## Sc2CoNiZn2 (Pmma), 2 + 2 superlattice
WC results
N(E) within ~0.4 eV of E_F: 0.871 states/eV per atom

## Ir₃Hf₂ (I4/mmm)
r²SCAN results
N(E) within ~0.4 eV of E_F: 0.716 states/eV per atom

## VHfTe₄ (P-3m1), 1 + 1 superlattice
SCAN+rVV10 results
N(E) within ~0.4 eV of E_F: 0.509 states/eV per atom
spin polarisation of the electronic states near the Fermi level: 55.51 %
largest on-site spin moment: 1.822 Bohr magnetons

## VCa₂O₃ (P-3m1)
mTASK results
remark: not the ground state
magnetization M: 0.50 Bohr magnetons per atom

## SnCdSe (Cmme)
PBEsol+D3(BJ) results
remark: doubtful: it includes the strain energy of another functional's geometry
ΔH_f: -0.18 eV atom⁻¹

## α-diplatinum silicide
r²SCAN results
bulk modulus B: 228 GPa

## Ba2CuAgSb2 (P-3m1), 2 + 2 superlattice
PBEsol results
ΔH_f: -0.74 eV atom⁻¹

## ordered AlSiSb₀.₅P₀.₅ (Pm), 1 + 1 superlattice
HSE06 results
directional harmonic mean hole mass ⟨1/m_h*⟩⁻¹: 0.269 m_0

## Cd2SiGeN4 (I-4), 1 + 1 superlattice
TM results
directional harmonic mean hole mass ⟨1/m_h*⟩⁻¹: 1.103 m_0

## GaAlPdLa (Amm2), 1 + 1 superlattice
BLYP results
N(E) within ~0.4 eV of E_F: 0.728 states/eV per atom

## ZrCuNaS₃ (Cmcm)
PBEsol results
ΔH_f: -1.26 eV atom⁻¹

## Ni₂Co₂Fe (P4/n), 2 + 2 superlattice
MACE-MPA-0 (machine-learned potential) results
bulk modulus B: 186 GPa